Task: estimate the hybrid DFT (HSE06) result for AuLi$_{3}$Se$_{2}$ (Ibam, #72).
Answer: ΔH$_{f}$ -1.07 eV atom⁻¹

Task: estimate the r2SCAN, static, by perturbation theory result for K3Nb3O6(BO3)2 (P31m).
Answer: powder-averaged static SHG coefficient 8.88 pm/V and maximum static SHG coefficient for parallel polarizations 16.77 pm/V

Task: estimate the HSE06, on the structure from r2SCAN result for zircon-type LuAsO$_{4}$.
Answer: high-frequency dielectric constant (HSE06) 3.27

Q: What does Boltzmann equation in r2SCAN give for W$_{2}$ZnLa$_{2}$Ba$_{2}$O$_{12}$ (R$\bar{3}$, #148)?
A: The average lattice thermal conductivity at room temperature from the Boltzmann transport equation with r2SCAN is 2.27 W/mK.